With PBEsol, we obtain for Rb3RuF6 (space group I4/mmm) a calculated density of 3.946 g/cm^3, an avg. NN distance r_NN of 2.199 Å, a cell length a of 6.470 Å, a c lattice constant of 9.479 Å and an avg. NN distance at the Ru site (4 neighbors) of 1.959 Å.